Simulation summary

Compound  Method  Energy relative to the starting structure [eV]
Si: silicon with 1 B and 1 Sb added, and 4 Si removed, structure bb3c08  Ours   (PBEsol)  -1.36
HfO2: polar orthorhombic HfO2 with 2 H added, in charge state +2, structure dfeda8  Ours   (PBEsol)  -0.62